rev-vdW-DF2 with spin-orbit coupling predicts that a bilayer of SnSSe (Se-Sn-S from the bottom) on SnSSe (S-Sn-Se from the bottom) in AbC BcA stacking (stacking listed bottom to top, anions in uppercase) (remark: not checked against measurements) has a valence band maximum relative to the vacuum above (at Γ) of -6.318 eV, a share of the valence band maximum on layer 1 from the bottom of 50 %, a share of the valence band maximum on layer 2 from the bottom of 50 %, a conduction band minimum relative to the vacuum above (at M) of -5.887 eV, a share of the conduction band minimum on layer 1 from the bottom of 50 % and a share of the conduction band minimum on layer 2 from the bottom of 50 %.
r²SCAN molecular dynamics predicts that one impact of a neutral 50 eV Ar atom on clean α-Al<sub>2</sub>O<sub>3</sub>(0001) surface (incident along the normal, aimed at a point 0.1 Å from the highest Al atom, on a line that passes 0.10 Å from Al at the top and 1.61 Å from O 0.1 Å below the top, slab at 0 K, at the moment of the greatest force on the projectile) (remark: one trajectory, not a mean) has a force on the projectile of 97.2 eV/Å, a distance from the projectile to the nearest Al atom of 1.31 Å, a depth of the projectile (below the host's highest atom, negative above it) of -1.14 Å and a kinetic energy of the projectile of 13.84 eV.
r²SCAN+rVV10 gives the etch step (*Ge)GeH2Cl → *GeH + GeHCl(g) (GeHCl leaving) on slab of Ge(111) whose top-layer atoms are each capped with one H (A<sub>cell</sub> = 1.25 nm²) (remark: the saddle covers only part of the step) a Ge-H distance at the transition state (a bond that the reaction forms) of 1.98 Å, a Ge-H distance at the transition state (a bond that the reaction breaks) of 1.71 Å, a Ge-Ge distance at the transition state (a bond that the reaction breaks) of 2.51 Å and a lower bound on the transition state's imaginary frequency of 393 cm-1.
ωB97M-V//r²SCAN+rVV10 predicts that the reaction Zn* + en(g) → Zn(en)* (en = ethylenediamine) at a top Zn atom (originally bonded to 5 F) on (110) surface of ZnF<sub>2</sub> (1.65 nm² slab cell) (remark: not checked against measurements) has a reaction energy of the ligand's uptake of -2.96 eV.
DD-PBE0 on HSE06 geometries gives Al on Si's site next to B on Si's site in beta-Si3N4 (P63/m) (charge -1, spin 1/2, about Cs symmetry, nucleus: B with 4 N at 1.59 to 1.63 Å, part of the defect, 1.63 Å from the atom with the most spin) an isotropic ¹¹B hyperfine coupling a of -18.6 MHz, an axial ¹¹B hyperfine coupling b (A∥ = a + 2b) of 2.18 MHz, a quadrupole coupling eQVzz/h of ¹¹B of 0.36 MHz and a net spin on the atom (in its Voronoi cell) of -0.011 electrons.
PBEsol (partly with r²SCAN force constants) + T-matrix and Boltzmann transport predicts that a vacancy on Se's site in zinc-blende ZnSe (F-43m) (charge +2, no free-carrier scattering, 1e20 defects/cm³) (remark: the same calculation in r2SCAN missed its lab check on dopants that give free carriers; the defect's scattering is probably a little low; a lower structure may have been missed; this charge state may not be the stable one) has a mean phonon-defect scattering rate (0.5 THz) of 0.50 ns⁻¹, a mean phonon-defect scattering rate (1 THz) of 13 ns⁻¹, a mean phonon-defect scattering rate (1.5 THz) of 96 ns⁻¹, a mean phonon-defect scattering rate (2 THz) of 92 ns⁻¹ and a mean phonon-defect scattering rate (3 THz) of 90 ns⁻¹.
HSE06 hybrid DFT gives an In–Zn defect pair (InSi–ZnSi) in diamond cubic Si (lowest-energy configuration for each charge state) a change in formation energy at a hydrostatic volume change of -1.5% (charge 0) of 131 meV, a change in formation energy at a hydrostatic volume change of +1.5% (charge 0) of -134 meV, a change in formation energy at -2% biaxial strain in the (001) plane in the most favourable orientation (charge 0) of 80 meV, a change in formation energy at +2% biaxial strain in the (001) plane in the most favourable orientation (charge 0) of -310 meV, a change in formation energy at -1% strain under uniaxial stress along [110] in the most favourable orientation (charge 0) of -21 meV and a change in formation energy at +1% strain under uniaxial stress along [110] in the most favourable orientation (charge 0) of -135 meV.
r²SCAN+rVV10 gives scandium- and hydrogen-doped tetragonal ZrO<sub>2</sub> (space group P42/nmc) with Sc on 3.12% of the cation sites and H on 1.56% of the anion sites (relaxed lattice parameters and positions (zero stress), one Zr<sub>31</sub>ScO<sub>63</sub>H SQS, no configurational averaging) a density of 6.015 g/cm³ and an effective polar phonon frequency of 215 cm-1.
DFT (PBEsol) predicts that a lone Zr adatom on stepped Hf(0001) at the B step (triangular microfacet) (remark: the same calculation in r2SCAN+rVV10 missed its lab check on barriers) has a hopping barrier on the upper terrace of 0.032 eV, a barrier for descending the step by a hop, from its upper edge of 1.440 eV, a Ehrlich-Schwoebel barrier by a hop (descent saddle less terrace saddle) of 1.411 eV, a barrier for descending the step by exchange, from its upper edge of 0.122 eV and a Ehrlich-Schwoebel barrier by exchange (descent saddle less terrace saddle) of 0.094 eV.
HSE06 on r²SCAN geometries predicts that an O atom (bonded to 3 In and 1 Zn; 3.60 Å from the defect) at an O vacancy (charge 0; the missing O was bonded to 3 In; nearest metals In at 2.0 Å, In at 2.3 Å, In at 2.6 Å, Zn at 3.2 Å and Zn at 3.3 Å) in amorphous InZnO_x (In/Zn = 1/1) (remark: such values missed their lab check; a learned potential made the glass; it may ionize in a larger cell) has a quadrupole coupling C_Q of ¹⁷O of 2.93 MHz.
r2SCAN meta-GGA predicts that a La–Na defect pair (LaCa–NaCa) in fluorite CaF<sub>2</sub> (charge 0, atom: F with 1 La at 2.34 Å, 2 Ca at 2.35 Å and 1 Na at 2.51 Å, 2.3 Å from the defect) has a Bader charge of F (ground state) of -0.82 e and a change in the Bader charge of F (from the perfect crystal) of 0.03 e.
ωB97X-D3(BJ) gives the product complex of the gas-phase protolysis Cu(dmap)2 + HI → Cu(dmap)I + Hdmap (doublet; Hdmap: 1-dimethylamino-2-propanol, dmap: 1-dimethylamino-2-propoxide) an entropy at 298 K and 1 bar relative to the separated reactants of -147.8 J/(mol K), a total Hirshfeld charge on the first reactant's atoms of 0.26 e and a net spin population on the first reactant's atoms of 0.94.
binary-encounter-Bethe (BEB) theory on Hartree-Fock orbitals with an ωB97M-V threshold predicts that gaseous V(NtBu)Br3 (name: tribromo(tert-butylimido)vanadium) (remark: not checked against measurements; its ionization threshold is unsure) has a total electron-impact ionization cross section at 10 eV of 0.0553 Å², a total electron-impact ionization cross section at 12 eV of 0.835 Å², a total electron-impact ionization cross section at 15 eV of 3.76 Å², a total electron-impact ionization cross section at 20 eV of 9.81 Å², a total electron-impact ionization cross section at 30 eV of 18.0 Å² and a total electron-impact ionization cross section at 50 eV of 24.6 Å².
r2SCAN meta-GGA predicts that a Si dangling bond (backed by three O) near the interface of SiO2 on Si0.75Ge0.25(001) strained to Si (3.6 Å into the amorphous SiO2 from interface 2, total charge 0, reaction: Si• + H2S → Si-SH + H) (remark: one path at one site in one model; not checked against measurements) has an energy of the initial state relative to the neutral dangling bond alone and H2S in the gas of -0.14 eV, an energy of the transition state relative to the neutral dangling bond alone and H2S in the gas of 0.01 eV and an energy of the final state relative to the neutral dangling bond alone and H2S in the gas of -0.07 eV.
CCSD(T)//ωB97X-D3(BJ) predicts that the gas-phase dissociative electron attachment e⁻ + GaMe2(tBu) → GaMe2 + tBu⁻ (remark: not checked against measurements) has a thermochemical threshold energy at 0 K of 2.87 eV.
LAK on r²SCAN geometries gives a Ga atom (bonded to 4 O; 2.57 Å from the defect) at two interstitial H from a split H2 (charge 0; as one H on metal and a hydroxyl; the metals nearest to either H are Zn at 1.7 Å, Zn at 1.7 Å, Zn at 2.3 Å, Ga at 2.4 Å and Ga at 2.6 Å) in a-InGaZnO<sub>4</sub> at a low density of 5.53 g/cm³ (remark: such values missed their lab check; a learned potential made the glass) a quadrupole coupling C_Q of ⁷¹Ga of 8.9 MHz.
r2SCAN meta-GGA predicts that a Ga atom (bonded to 5 O; 3.22 Å from the defect) at an O vacancy holding one H (charge +1; as H on metal; the missing O was bonded to 2 Ga and 1 Zn; nearest metals Ga at 1.7 Å, Zn at 2.0 Å, Ga at 2.5 Å, Ga at 2.8 Å and Ga at 3.2 Å) in amorphous Ga-Zn oxide (Ga:Zn = 5:1) (remark: not checked against measurements; a learned potential made the glass; without the cell's charged background, about 0.2 eV higher per unit of positive charge; with the core hole its sign may differ) has an initial-state Ga 1s binding-energy shift (relative to its element's mean in the defect-free film) of -0.24 eV and an initial-state Ga 1s binding-energy shift (relative to the same atom without the defect) of 0.06 eV.
HSE06 on r²SCAN geometries predicts that a Zn atom (bonded to 5 O; to 4 O without the defect; 2.53 Å from the defect) at interstitial H (charge -1; as a hydroxyl; nearest metals Ga at 2.5 Å, Zn at 2.5 Å, Zn at 2.5 Å, Ga at 3.0 Å and Ga at 3.0 Å) in amorphous Ga-Zn oxide (Ga:Zn = 2:1) (remark: such values missed their lab check; a learned potential made the glass; metals trap two of the electrons; includes a lasting rearrangement of the glass) has a quadrupole coupling C_Q of ⁶⁷Zn of 15.3 MHz.
r2SCAN meta-GGA predicts that Sb on a Si site at the Si-terminated NiSi<sub>2</sub>(111)/Ti-terminated TiN(111) coincidence interface (one solute atom per 0.88 nm², with TiN strained -2.8% and -2.8% to fit a 7:12 surface-cell match at 10.9° rotation) (remark: not checked against measurements; an idealized interface, with no sites tried inside the TiN; the conductor would break within itself first) has a free-surface segregation energy from a substitutional site in bulk NiSi2 (negative if bound) (solute on the TiN fracture surface) of -3.37 eV.
PBE0-D3(BJ)/SMD//B3LYP-D4 with no outer waters and a literature proton hydration energy predicts that the acid dissociation [Mn(H<sub>3</sub>SiO<sub>4</sub>)(H<sub>2</sub>O)<sub>5</sub>]⁺ ⇌ [Mn(H<sub>3</sub>SiO<sub>4</sub>)(OH)(H<sub>2</sub>O)<sub>4</sub>] + H⁺ in water (ligand, in any protonation state: silicate) (remark: the same calculation in ωB97M-V/SMD missed its lab check; the method's mean absolute error on like measurements is 4.1 log units) has a pKa at 25 °C of 12.2.
G0W0@ωB97X-D3(BJ)//ωB97X-D3(BJ) predicts that gaseous CaS (name: calcium monosulfide) (remark: not checked against measurements) has a binding energy of occupied level 2 (counted from the highest, with levels of like energy grouped) of 6.9 eV and a binding energy of occupied level 3 (counted from the highest, with levels of like energy grouped) of 16.6 eV.
r²SCAN-D4//ωB97X-D3(BJ) predicts that the gas-phase dissociative electron attachment e⁻ + La(NH2)(NMe2)2 → La(NH2)(NMe2)⁻ + NMe2 (remark: not checked against measurements) has a thermochemical threshold energy at 0 K of 2.77 eV.
r2SCAN meta-GGA gives an Al–Al defect pair (AlSi–AlSi) in hafnon (HfSiO<sub>4</sub>) (charge 0, atom: Al with 4 O at 1.70 to 1.86 Å, part of the defect) a Bader charge of Al (ground state) of 2.46 e.
r2SCAN meta-GGA gives a N substitutional on O (NO) in anatase (TiO<sub>2</sub>) (μ<sub>tot</sub>(q = +2) = 1 μB, μ<sub>tot</sub>(q = +1) = 0 μB, q = +2 in a metastable atomic configuration) (remark: one charge is never the lowest (negative U); the host also self-traps holes; such energies were too low in their lab check) a vertical emission energy if radiative (hole capture at charge +1) of 0.46 eV.
r2SCAN meta-GGA predicts that an In atom (with a share of the trapped electrons; neighbours O at 2.16, 2.19, 2.24, 2.28 and 2.30 Å; nearest metal In at 3.06 Å; 2.09 Å from the defect) at an O vacancy with one H 2.8 Å away (charge -1; as H on metal; the missing O was bonded to 4 In; the metals nearest to the vacant site are In at 1.8 Å, In at 2.1 Å, In at 2.1 Å, In at 2.6 Å and In at 3.7 Å) in amorphous In<sub>2</sub>O<sub>3</sub> (a-In<sub>2</sub>O<sub>3</sub>) (remark: a learned potential made the glass; it may ionize in a larger cell; metals trap two of the electrons, and in HSE06 such forms are almost never as stable as charge +1) has a gain of s electrons in the atom's sphere (relative to the same atom without the defect) of 0.05.
optB88-vdW on rev-vdW-DF2 geometries gives an ordered monolayer of the thiol C10H5F17S (R-SH → RS* + H*, R = 1H,1H,2H,2H-perfluorodecyl, H* on a surface anion) on clean monoclinic ZrO<sub>2</sub>(001) (packing density 1.86 molecules/nm², 1 per supercell) (remark: this kind of calculation missed its lab check; such changes were mostly too negative; the surface may rebuild to a lower form) a change in work function on coating (the step in the vacuum level, with no band bending) of -0.16 eV.
PBEsol ΔSCF on r²SCAN+rVV10 geometries gives a Zn atom (in CH2Zn; bonded to C, and to O of the surface) of the adsorbed product of the step O-ZnMe* + H → O-Zn(CH2)* + H2 (earlier: ZnMe2 binds at O-H and loses Me as CH4) on (101) surface of α-cristobalite SiO<sub>2</sub> with a single-silanol density of 4.9 nm⁻² (adsorbed at a surface density of 0.61 × 10¹⁴ per cm²) (remark: not checked against measurements; the product may have lower forms) a core-level Zn 2p3/2 binding-energy shift (relative to Zn bonded to 2 C in gaseous ZnMe2) of -0.23 eV.
r²SCAN+rVV10 gives layered hexagonal Al<sub>0.75</sub>Sc<sub>0.25</sub>N (flatness imposed) with an As content of 8.33% on the anion sublattice (relaxed lattice parameters and positions (zero stress), one Al<sub>36</sub>Sc<sub>12</sub>N<sub>44</sub>As<sub>4</sub> SQS, no configurational averaging) (remark: not checked against measurements) a lattice constant a of 3.450 Å and a lattice constant c of 4.445 Å.
harmonic transition-state theory on optB88-vdW//rev-vdW-DF2 predicts that the reaction Ru(CH2CHCHCH2)(PhEt)* + O* → Ru(PhEt)* + CH2CHCHCH2O* on Ru(0001) (PhEt: ethylbenzene) (remark: the same calculation in rev-vdW-DF2 missed its lab check on barriers; a bond is so stretched that an adsorbate may be little more than its pieces; the barrier may be far too high, as the path may not begin at the reactant's lowest pose; only an estimate, as no saddle converged) has a log10 of the forward rate constant in s⁻¹ (200 °C, per site at unit coverages) of -9.9, a log10 of the forward rate constant in s⁻¹ (300 °C, per site at unit coverages) of -6.0 and a log10 of the forward rate constant in s⁻¹ (400 °C, per site at unit coverages) of -3.3.
harmonic transition-state theory on r²SCAN+rVV10//rev-vdW-DF2 predicts that SiH<sub>2</sub>I<sub>2</sub>* → SiHI<sub>2</sub>* + H* on the Si-terminated tetragonal WSi<sub>2</sub>(112) surface with 6.4 CH/nm² preadsorbed (slab cell with a surface area of 1.24 nm²) (remark: the same calculation in rev-vdW-DF2 missed its lab check on clean surfaces' barriers; the surface itself rearranges; the layer rearranges into a higher form than its reference, and a lower one may exist; the saddle is mainly another motion than the bond's breaking) has a log10 of the forward rate constant in s⁻¹ (200 °C) of 5.2, a log10 of the forward rate constant in s⁻¹ (300 °C) of 6.4, a log10 of the forward rate constant in s⁻¹ (400 °C) of 7.2 and a log10 of the backward rate constant in s⁻¹ (300 °C, per site at unit coverages) of -0.8.
optB88-vdW//rev-vdW-DF2 gives the elementary step MoOF<sub>4</sub>* → MoF<sub>4</sub>* + O* on CH<sub>3</sub>-covered Mo(110) with 7.1 preadsorbed CH<sub>3</sub> per nm² (slab cell with a surface area of 1.12 nm²) (remark: the same calculation in rev-vdW-DF2 missed its lab check on clean surfaces' barriers; the layer rearranges into a higher form than its reference, and a lower one may exist; any barrier to entering the layer is left out) an energy of the transition state relative to the gas-phase reactant of -1.56 eV.
DD-r²SCAN predicts that Rh on Ga's site in zinc-blende GaAs (F-43m) (net spin 2 μB at charge 0 and 3 μB at charge -1) (remark: the spin is unsure) has a mass-weighted displacement ΔQ between the charge states (0/-1) of 2.27 amu^½ Å and a largest displacement of an atom between the charge states (0/-1) of 0.09 Å.